Calculated properties

Zr3Rh2Ga4 intermetallic [P-6] by vdW-DF3-opt1 => electronic DOS in a window of about ±0.2 eV centered on the Fermi energy 0.372 states/eV per atom